First-principles data

Crystal	Functional	Formation energy with respect to the atom in crystalline silicon [eV]
Si hopping along Si⁰-Si³⁺-O at a Si(111)/SiO2 interface, model B (entry 28: Si-Si 2.36 Å, Si-O-Si 135°) at -2.0% strain	HSE06	3.02